{"compound": "(100) H-type La2Si2O7 surface", "space_group": "P-1", "system": "O-terminated, with Si, O, LaO, La, 6 O, LaSi, 2 Si and O beneath", "method": "DFT (r2SCAN)", "displacement of surface oxygen atoms away from the middle of the slab [angstrom]": 0.58}
{"compound": "(110) LiGe surface", "space_group": "I41/a", "system": "Li-terminated, with Ge beneath", "method": "DFT (r2SCAN)", "displacement of surface lithium atoms away from the middle of the slab [angstrom]": -0.08}
{"compound": "YIn(BO3)2", "space_group": "R-3", "system": "(10-14) surface, ending in O over O and YInB2O2", "method": "DFT (r2SCAN)", "displacement of surface oxygen atoms away from the middle of the slab [angstrom]": -0.14}
{"compound": "(0001) BiSiTe3 surface", "space_group": "P-31m", "system": "terminated by 3 Te, with Si beneath", "method": "r2SCAN+rVV10", "displacement of surface tellurium atoms away from the middle of the slab [angstrom]": 0.01}
{"compound": "ceria (CeO2)", "space_group": "Fm-3m", "system": "(110) surface, ending in CeO2 over CeO2", "method": "DFT (r2SCAN)", "displacement of surface oxygen atoms away from the middle of the slab [angstrom]": -0.04, "displacement of surface cerium atoms away from the middle of the slab [angstrom]": -0.17}
{"compound": "Ta2Co2AlSb", "space_group": "I-42d", "system": "(110) surface, ending in Ta2Co2AlSb over Ta2Co2AlSb", "method": "DFT (r2SCAN)", "displacement of surface cobalt atoms away from the middle of the slab [angstrom]": -0.15, "displacement of surface tantalum atoms away from the middle of the slab [angstrom]": -0.09, "displacement of surface antimony atoms away from the middle of the slab [angstrom]": 0.29, "displacement of surface aluminum atoms away from the middle of the slab [angstrom]": -0.14}
{"compound": "(100) LaCuW2O8 surface", "space_group": "P-1", "system": "O-terminated, with O and LaO beneath", "method": "DFT (r2SCAN)", "displacement of surface oxygen atoms away from the middle of the slab [angstrom]": -0.02}
{"compound": "(100) CrP2 surface", "space_group": "C2/m", "system": "P-terminated, with P and Cr beneath", "method": "DFT (r2SCAN)", "displacement of surface phosphorus atoms away from the middle of the slab [angstrom]": -0.13}
{"compound": "(100) PbO2 surface", "space_group": "Pnma", "system": "O-terminated, with O and Pb beneath", "method": "DFT (r2SCAN)", "displacement of surface oxygen atoms away from the middle of the slab [angstrom]": -0.05}
{"compound": "(100) Sr2InAlS5 surface", "space_group": "Cmc21", "system": "Sr2InAlS5-terminated, with Sr2InAlS5 beneath", "method": "DFT (r2SCAN)", "displacement of surface strontium atoms away from the middle of the slab [angstrom]": -0.18, "displacement of surface indium atoms away from the middle of the slab [angstrom]": -0.48, "displacement of surface aluminum atoms away from the middle of the slab [angstrom]": -0.42}
{"compound": "(111) CaMnF6 surface", "space_group": "Fm-3m", "system": "terminated by a half-occupied layer of Ca, with 3 F beneath", "method": "r2SCAN+U", "displacement of surface calcium atoms away from the middle of the slab [angstrom]": -1.94}
{"compound": "(110) Ca2Pt6B surface", "space_group": "Fm-3m", "system": "terminated by 2 Pt, with Ca2Pt2B beneath", "method": "DFT (r2SCAN)", "displacement of surface platinum atoms away from the middle of the slab [angstrom]": -0.20}
{"compound": "MoO(SO4)", "space_group": "P-1", "system": "(100) surface, ending in S over O", "method": "r2SCAN+U", "displacement of surface sulfur atoms away from the middle of the slab [angstrom]": 0.03}
{"compound": "(010) LaPdAs2 surface", "space_group": "Cmcm", "system": "As-terminated, with La beneath", "method": "DFT (r2SCAN)", "displacement of surface arsenic atoms away from the middle of the slab [angstrom]": -0.15}
{"compound": "(001) MoMn2P12 surface", "space_group": "C2/c", "system": "P-terminated, with Mn beneath", "method": "DFT (r2SCAN)", "displacement of surface phosphorus atoms away from the middle of the slab [angstrom]": -0.17}
{"compound": "(110) Al2GeTe surface", "space_group": "I-42d", "system": "Al-terminated, with GeTe beneath", "method": "r2SCAN+rVV10", "displacement of surface aluminum atoms away from the middle of the slab [angstrom]": -0.62}
{"compound": "Sr8Al7", "space_group": "P213", "system": "(110) surface, ending in Sr (out of SrAl) over Sr, Al (out of SrAl) and Sr", "method": "DFT (r2SCAN)", "displacement of surface strontium atoms away from the middle of the slab [angstrom]": -0.16}
{"compound": "(100) La2TiVN5 surface", "space_group": "Cmc21", "system": "La2TiVN5-terminated, with La2TiVN5 beneath", "method": "DFT (r2SCAN)", "displacement of surface lanthanum atoms away from the middle of the slab [angstrom]": -0.05, "displacement of surface titanium atoms away from the middle of the slab [angstrom]": -0.59, "displacement of surface vanadium atoms away from the middle of the slab [angstrom]": -0.05}
{"compound": "(100) Mg4ZrAg surface", "space_group": "P4/mmm", "system": "terminated by a half-occupied layer of Mg2Ag, with Mg2Zr beneath", "method": "DFT (r2SCAN)", "displacement of surface silver atoms away from the middle of the slab [angstrom]": -0.20}
{"compound": "(011) Ti5C4N surface", "space_group": "Immm", "system": "terminated by a half-occupied layer of N, with Ti beneath", "method": "DFT (r2SCAN)", "displacement of surface nitrogen atoms away from the middle of the slab [angstrom]": -0.09}
{"compound": "(10-10) Ba4Ir2O9 surface", "space_group": "P-3m1", "system": "terminated by a half-occupied layer of O, with O beneath", "method": "DFT (r2SCAN)", "displacement of surface oxygen atoms away from the middle of the slab [angstrom]": 0.28}
{"compound": "(100) Sc5Ge4 surface", "space_group": "Pnma", "system": "terminated by 2 Sc, with Ge beneath", "method": "DFT (r2SCAN)", "displacement of surface scandium atoms away from the middle of the slab [angstrom]": -0.46}
{"compound": "(001) Ca4GeN4 surface", "space_group": "P21/c", "system": "Ca-terminated, with N beneath", "method": "DFT (r2SCAN)", "displacement of surface calcium atoms away from the middle of the slab [angstrom]": -0.21}
{"compound": "(010) SrCaSn2O6 surface", "space_group": "Pmn21", "system": "terminated by 2 O, with Ca beneath", "method": "DFT (r2SCAN)", "displacement of surface oxygen atoms away from the middle of the slab [angstrom]": -0.21}
{"compound": "Ca2AgSi3", "space_group": "Fmmm", "system": "(111) surface, ending in AgSi over 2 Ca", "method": "DFT (r2SCAN)", "displacement of surface silicon atoms away from the middle of the slab [angstrom]": 0.07, "displacement of surface silver atoms away from the middle of the slab [angstrom]": -0.24}
{"compound": "(11-20) BaGeF6 surface", "space_group": "R-3", "system": "F-terminated, with F and F beneath", "method": "DFT (r2SCAN)", "displacement of surface fluorine atoms away from the middle of the slab [angstrom]": -0.02}
{"compound": "LaPdAs", "space_group": "P63/mmc", "system": "(10-12) surface, ending in PdAs over 2 La", "method": "DFT (r2SCAN)", "displacement of surface palladium atoms away from the middle of the slab [angstrom]": -0.32, "displacement of surface arsenic atoms away from the middle of the slab [angstrom]": -0.16}
{"compound": "(010) Zr3ZnO surface", "space_group": "Cmcm", "system": "terminated by a half-occupied layer of O, with Zr beneath", "method": "DFT (r2SCAN)", "displacement of surface oxygen atoms away from the middle of the slab [angstrom]": -0.29}
{"compound": "(010) Sr3WO6 surface", "space_group": "P21/c", "system": "O-terminated, with O and SrO beneath", "method": "DFT (r2SCAN)", "displacement of surface oxygen atoms away from the middle of the slab [angstrom]": -0.46}
{"compound": "(010) h-TiAl2 surface", "system": "Al-terminated, with Ti beneath", "method": "DFT (r2SCAN)", "displacement of surface aluminum atoms away from the middle of the slab [angstrom]": 0.02}
{"compound": "(10-11) Rb3Sb2Br9 surface", "space_group": "P-3m1", "system": "terminated by a half-occupied layer of Br, with RbBr beneath", "method": "r2SCAN+rVV10", "displacement of surface bromine atoms away from the middle of the slab [angstrom]": -0.43}
{"compound": "(101) CsAl(NH2)4 surface", "space_group": "P4/n", "system": "terminated by H (out of 3 H), with 2 H (out of NH2), N, N (out of NH2), 2 H (out of 3 H) and H beneath", "method": "r2SCAN+rVV10", "displacement of surface hydrogen atoms away from the middle of the slab [angstrom]": -0.06}